DFT results

| formula | theory | remark | log10[k∞(200 °C)/s⁻¹] | log10[k∞(300 °C)/s⁻¹] | log10[k∞(400 °C)/s⁻¹] |
|---|---|---|---|---|---|
| gas-phase reaction ZnH(NHtBu) → ZnH(NH2) + Me2C=CH2 | transition-state theory on r2SCAN-D4//PBE0-D3(BJ) | not checked against measurements | -15.6 | -10.5 | -6.9 |
| the gas-phase reaction SiH2Br2 → SiBr2 + H2 | transition-state theory on r2SCAN-D4//PBE0-D3(BJ) | not checked against measurements | -16.9 | -11.5 | -7.8 |
| gas-phase reaction Ti(OMe)3(OiPr) → TiH(OMe)3 + Me2CO | transition-state theory on ωB97M(2)//PBE0-D3(BJ) | not checked against measurements; the saddle lies below the separated products | -8.4 | -4.6 | -1.9 |
| gas-phase reaction SnH3(OiPr) → SnH4 + Me2CO | transition-state theory on r2SCAN-D4//PBE0-D3(BJ) | not checked against measurements | -8.3 | -4.6 | -2.0 |
| gas-phase reaction InH2(NMe2) → InH3 + MeN=CH2 | transition-state theory on PBE0-D3(BJ) | not checked against measurements | -2.3 | 0.4 | 2.4 |
| the gas-phase reaction ZnMe(NHtBu) → ZnMe(NH2) + Me2C=CH2 | transition-state theory on r2SCAN-D4//PBE0-D3(BJ) | not checked against measurements | -15.2 | -10.2 | -6.7 |
| gas-phase reaction Sb(OiPr)3 → Sb(OH)(OiPr)2 + propene | transition-state theory on CCSD(T)//PBE0-D3(BJ) | not checked against measurements | -14.0 | -9.2 | -5.7 |
| gas-phase reaction In(nPr)3 → InH(nPr)2 + propene | transition-state theory on ωB97M(2)//PBE0-D3(BJ) | not checked against measurements | -2.3 | 0.5 | 2.5 |
| the gas-phase reaction GaH2(NHMe) → GaH3 + HN=CH2 | transition-state theory on ωB97M(2)//PBE0-D3(BJ) | not checked against measurements | -5.5 | -2.3 | 0.0 |
| gas-phase reaction GaH2(SiMe3) → GaH + SiHMe3 | transition-state theory on r2SCAN-D4//PBE0-D3(BJ) | not checked against measurements | -1.9 | 0.6 | 2.3 |
| gas-phase reaction AlMe2(NiPr2) → AlHMe2 + iPrN=CMe2 | transition-state theory on PBE0-D3(BJ) | not checked against measurements; the saddle lies below the separated products | -0.8 | 1.6 | 3.4 |
| the gas-phase reaction InCl2(O2CH) → InHCl2 + CO2 | transition-state theory on r2SCAN-D4//PBE0-D3(BJ) | not checked against measurements | -2.1 | 0.7 | 2.6 |
| gas-phase reaction WO(NMe2)4 → W(O)H(NMe2)3 + MeN=CH2 | transition-state theory on ωB97M(2)//PBE0-D3(BJ) | not checked against measurements | -4.9 | -1.9 | 0.3 |
| the gas-phase reaction SnH2 → Sn + H2 | transition-state theory on ωB97M-V | not checked against measurements; spin-contaminated; the products need a change of spin | -1.8 | 0.8 | 2.7 |
| the gas-phase reaction Hf(MeCp)(OiPr)3 → Hf(MeCp)H(OiPr)2 + Me2CO | transition-state theory on ωB97M-V//PBE0-D3(BJ) | not checked against measurements; the saddle lies below the separated products | -8.5 | -4.8 | -2.2 |
| gas-phase reaction La(NMe2)3 → LaH(NMe2)2 + MeN=CH2 | transition-state theory on r2SCAN-D4//PBE0-D3(BJ) | not checked against measurements; the saddle lies below the separated products | -2.0 | 1.7 | 4.4 |